compound & symmetry & system & theory & remark & result \\
\hline
otherwise uncovered (101̄0) surface of AlN & - & reaction Ga(C2H5)3(g) + NH2* → NH(Ga(C2H5)2)* + C2H6(g) (exchange with a surface group; the two bonds swap partners) at a surface Al atom, adjacent N-H group, surface supercell of 1.23 nm² & HSE06-D3(BJ)//r2SCAN+rVV10 & not checked against measurements; crowded by its periodic images & Ea from the adsorbed state 1.87 eV; apparent barrier referenced to separated reactants -0.55 eV; energy barrier of the reverse surface reaction, from adsorbed products 1.69 eV \\
h-BN & P63/mmc & O on N's site next to interstitial H, at the measured lattice, charge +1, spin 1/2, about Cs symmetry, nucleus: B with 1 H at 1.35 Å, 2 N at 1.45 Å and 1 O at 1.55 Å, 1.35 Å from the atom with the most spin & r2SCAN on HSE06 geometries & in a test radical the isotropic part was over 25% off the all-electron value & ¹¹B Fermi contact term A_iso 5.43 MHz; A_dip(¹¹B) (A∥ = A_iso + 2A_dip) 12.1 MHz \\
gaseous Co(CO)2(SMe2) & - & name: dicarbonyl(dimethyl sulfide)cobalt & ωB97M-V//ωB97X-D3(BJ) & not checked against measurements & EA_ad 0.56 eV \\
GaN(0001) with three OH and one H₂O per four outermost Ga atoms, one on each & - & Mo atom (in F6Mo; bonded to 6 F, and to O of the surface) of reacted MoF6 (turned into F6MoO (with O from the slab, on Ga)), coverage = 0.95/nm2 & r2SCAN+rVV10 & the slab has an unscreened polarization field; the surface is metastable, as it has a lower form; other products may be lower & minimum bond distance r_min(Mo–F) 1.84 Å; maximum bond distance r_max(Mo–F) 2.16 Å; Mo(adsorbate)-O(surface) bond distance 1.67 Å; vertical position with respect to the top non-H surface atom prior to adsorption 1.7 Å \\
rutile GeO₂ & P4₂/mnm, tetragonal & (Ga(Ge)–Al(Ge)) defect complex, lowest-energy configuration for each charge state & DD-r2SCAN & not checked against measurements & (0/−1) level relative to the valence band maximum 0.88 eV; d(ET − EV)/dp, 0/-1 level -6 meV/GPa; pressure coefficient of EC − ε(0/-1) 58 meV/GPa \\
wurtzite ZnO(0001) capacitor with short-circuited Ni(111) electrodes & - & tFE = 8 cation layers, Ni (FCC) strained to match the FE, single domain, abrupt metal/FE interfaces & LDA on r2SCAN+rVV10 geometries & the same calculation in HSE06 missed its lab check; a band edge is near the Fermi level in r2SCAN+rVV10, so carriers may spill into the film & Φn (P pointing away from the interface) -0.59 eV; EC − EF at the interface that the polarisation points towards 0.06 eV; hole barrier Φh at the interface with negative bound polarization charge 1.34 eV; p-type Schottky barrier with polarisation pointing towards the interface 0.69 eV \\
clean α-Al₂O₃(0001) surface & - & surface Al atom (bonded to 3 O, and to N of the adsorbate; 0.3 Å above the adsorbate-free surface's top heavy atom) beside intact adsorbed HNEt2, coverage = 0.73/nm2 & r2SCAN ΔSCF on r2SCAN+rVV10 geometries & its calibration, in a metal, may not carry over & Al 2p3/2 core-level binding energy (CLBE, from the surface's pre-adsorption vacuum level, aligned to one measured peak) 78.18 eV \\
β-Si₃N₄(101̄0) surface terminated with 4.5 NH₂ and 4.5 NH per nm² & - & band of the bend of NH bonded to two Si (one mode per cell) at the reacting site after the step N-H* + SiMe3(NMe2) → N-SiMe3* + HNMe2, computational cell 1.3 nm² in area & HSE06-D3(BJ) & such values missed their lab check in r2SCAN+rVV10; the product may have lower forms & harmonic frequency 1299 cm⁻¹ \\
clean Ta(110) surface & - & Cl atom (in Cl3W; bonded to W, and to 3 Ta of the surface; one of 3 alike) of the adsorbed product of the step WCl4* → WCl3* + Cl* (earlier: WCl5 dissociates at its bond to Cl), coverage = 0.81/nm2 & r2SCAN ΔSCF on r2SCAN+rVV10 geometries & not checked against measurements; the product may have lower forms & ΔBE(Cl 2p3/2) vs. Cl bonded to H in HCl(g) (adsorbate-free surface work function Φ added) -2.37 eV; Cl 2p3/2 BE shift, initial-state part (adsorbate-free surface WF added, reference: Cl bonded to H in gas-phase HCl) 2.06 eV; electronic relaxation part of the work-function-corrected chlorine 2p3/2 XPS shift vs. Cl attached to H in HCl vapour (Φ of the adsorbate-free surface added) -4.43 eV \\
amorphous In-Ga-Zn oxide (In:Ga:Zn = 2:3:1) & - & O atom (neighbours In at 2.17 Å (which has 5 O), In at 2.21 Å (6 O), In at 2.21 Å (5 O), In at 2.23 Å (6 O)), defect-free, quenched sample 7, 1 eV broadening, energy scale calibrated to ZnO's measured peak & r2SCAN with half a core hole & such values missed their lab check; a learned potential made the glass & O K-edge absorption threshold (taken at a cross-section of 0.25 Mb) 531.24 eV; O K-edge XAS centroid (528–548 eV) 538.60 eV; O K-edge XANES peak energy (peak 1 of 3) 532.8 eV; O K-edge NEXAFS peak energy (2nd peak out of 3) 537.2 eV; O K-edge absorption peak energy (3rd of 3 peaks) 540.1 eV \\
monoclinic ZrO2 & P21/c & Nb on Zr's site next to a vacancy of O, charge 0, spin 1/2, on the O site with 4 Zr at a mean 2.21 Å, about C1 symmetry, nucleus: Nb with 6 O at 2.04 to 2.26 Å, part of the defect and with the most spin & PBEsol on HSE06 geometries & not checked against measurements & ⁹³Nb quadrupolar coupling constant (CQ) -74.4 MHz \\
initially bare ZrN(100), after adsorbing 7.2 I per nm² & - & reaction HI(g) → I(surface) + 1/2 H2(g), 0.84 nm² cell & RPBE//r2SCAN+rVV10 & not checked against measurements & mean differential reaction energy over the range from zero to this coverage -1.18 eV \\
gas-phase formation of Mo(OOH)F₄ and HF from MoF₅ and H₂O₂ by protonolysis & - & - & ωB97M-V//ωB97X-D3(BJ) & this method missed its lab check on activation energies & Δ‡H at 298 K (doublet PES, referenced to separated reactants) -4.3 kJ/mol \\
reaction Al(C2H5)(acac)* → Al(acac)* + C2H5* on Al/Cu-terminated θ-CuAl2(101) & - & acac: acetylacetonate & rev-vdW-DF2 & - & dTS(Al-C), breaking bond 2.54 Å; absolute value of the transition-state imaginary frequency, frozen slab 80 cm⁻¹; net adsorbate charge at the transition state from Bader analysis -1.00 e; ZPE correction to the forward barrier -0.04 eV \\
6.25 cat.% La + 6.25 cat.% Y co-doped tetragonal Hf₀.₅Zr₀.₅O₂ (P42/nmc) with compensating O vacancies on 3.12% of O sites & - & fully relaxed Hf₁₄Zr₁₄La₂Y₂O₆₂ supercell, one special quasi-random structure & DFT (r2SCAN) & not checked against measurements; the tetragonal cell is distorted, and is tetragonal only on average & average high-frequency dielectric constant ε∞ 4.79 \\
Ru(101̄0) + 17.4 Cl/nm² (adsorbed on the bare surface) & - & periodic surface cell, 0.92 nm² in area & r2SCAN+rVV10 & a rebuilt layer, which a real surface needn't reach; from a provisional projection; its electronic state is in doubt; r2SCAN+rVV10's magnetism here may be an artefact & pre-modification mean ICOHP of the Ru-Ru back bonds that survive, at surface Ru that becomes bonded to 1 added Cl -1.54 eV; final-state average ICOHP of the unbroken back bonds to Ru of surface Ru atoms having 1 added Cl neighbours -1.58 eV \\